La2CuNiO6 in P-1
functional: hybrid DFT (HSE06)
computed bandgap: 0.0 eV